Bi1 Rh3 (space group Pm-3m) by r²SCAN → permittivity at 633 nm (ε1) 20, permittivity at 633 nm (ε2) 58
Ba1 Pd2 Sn2 (space group C2/m) by r²SCAN → interband ε2 (0.5 eV) 35, interband ε2 (0.75 eV) 23, interband ε2 (1 eV) 21, interband ε2 (1.25 eV) 22, interband ε2 (1.5 eV) 17, interband ε2 (2 eV) 13
Au3 La1 Sn2 (space group Immm) by r²SCAN → formation energy -0.54 eV/atom
Al2 O1 P2 Rb2 (space group C2/m) by HSE → theoretical least direct gap 2.95 eV, theoretical band gap with spin-orbit coupling 2.88 eV
Na1 Nb13 O33 (space group C2/m) by r²SCAN → nearest neighbours (Nb–O) 1.76 Å, nearest neighbours (Na–O) 2.55 Å
C1 N2 Ti8 (space group C2/m) by r²SCAN → plasma frequency 2.05 eV, rms Fermi velocity 1.78 ×10⁵ m/s, resistivity times mean free path 22.9 ×10⁻¹⁶ Ω m², lowest plasma frequency 1.85 eV, highest plasma frequency 2.18 eV, resistivity times mean free path along best axis 19.7 ×10⁻¹⁶ Ω m²
Cs10 Se1 Te4 (space group I4/m) by r2SCAN+rVV10 → hole mass (in the ab plane) 3.9 m_e, hole mass (along c) 2.8 m_e
F6 In1 Y1 (space group Fm-3m) by r²SCAN → electrons per atom (filled shells, F 2p) 5.6, band centre from the valence band top (filled shells, F 2p) -0.91 eV
Mn2PaTaO8 (space group Imm2) by r2SCAN+U → hole mass (along b) 0.62 m_e, hole mass (along c) 1.4 m_e, hole mass (along a) 5.5 m_e
Cs3Tb2TmS6 (space group C2/m) by HSE (remark: 4f levels left out) → theoretical least direct gap 3.34 eV
AgNiSnS4 (space group Imma) by r²SCAN → volume 19.8 Å³/atom
In1 Ir1 Ru1 Y2 (space group Imm2) by r²SCAN → unscreened plasma energy of free electrons 3.33 eV, least unscreened plasma energy over polarisations 3.19 eV, lowest plasmon 12.99 eV, sunlight absorbed by an opaque piece 46 %, daylight through a 10 nm film 27 %, width of hyperbolic range 0.00 eV